## NbCoRuSi<sub>2</sub> [I-4m2, No. 119]
TM results
energy of formation: -0.6 eV per atom

## Ta4Rh4Ga2BiSb [I-4]
r2SCAN results
remark: doubtful
mean electron mass: 0.30 electron masses

## Ti3Pd5 [P4/mmm], +0.8% biaxial strain in the (110) plane
PET-MAD-S 1.6 (machine-learned potential) results
volume: 16 Å³ per atom

## Cd5OS4 [I-4m2]
PBEsol results
remark: doubtful
mean electronic relative permittivity: 6.969
long-wavelength refractive index (mean over directions): 2.640

## Pd<sub>2</sub>AgGa<sub>2</sub> [P-3m1, No. 164]
LDA results
density of states within about 0.2 eV of the Fermi level: 0.343 states/eV per atom

## Pb<sub>2</sub>ZnSn<sub>3</sub>S<sub>6</sub> [C2/m, No. 12]
PBEsol results
remark: doubtful: the gap is so narrow that the bands may be inverted
hole mass (harmonic mean over directions): 0.337 m_e

## Al<sub>2</sub>NP [R3m, No. 160], -1.2% biaxial strain in the (0001) plane
vdW-DF-C09 results
energy relative to the unstrained cell: 2.729 meV/atom
mean in-plane stress, positive in tension: -2.111 GPa

## EuAg<sub>2</sub>Zn<sub>2</sub> [I4/mmm, No. 139], on the lattice of CaAg2Zn2
r2SCAN results
remark: without LO-TO splitting
top optical phonon: 205 cm⁻¹

## ScYN2 [P4mm]
PET-OMat-S (machine-learned potential) results
shear modulus (Hill average): 127.3 GPa
Young's modulus (Hill average): 304.3 GPa
elastic constant C11: 341.5 GPa
elastic constant C12: 73.53 GPa
elastic constant C13: 85.53 GPa
elastic constant C33: 325.4 GPa

## Mg<sub>2</sub>SiGeP<sub>4</sub> [I-4, No. 82]
SG4 results
elastic Debye temperature: 397.0 K

## ordered Sn<sub>0.5</sub>Ge<sub>0.25</sub>Si<sub>0.25</sub> [Cm, No. 8]
rSCAN results
density of states within about 0.2 eV of the Fermi level: 0.367 states/eV per atom

## AgPCO [P2<sub>1</sub>/m, No. 11]
LDA results
remark: doubtful
mean electronic relative permittivity: 5.957
long-wavelength refractive index (mean over directions): 2.441